Simulation summary

At the HSE06, on the structure from HSEsol, of the electrons alone, at long wavelengths level, In3AgSb2Te2 (space group P-4m2, tetragonal) shows a refractive index in HSE06 of 3.302 and a birefringence in HSE06 of 0.058.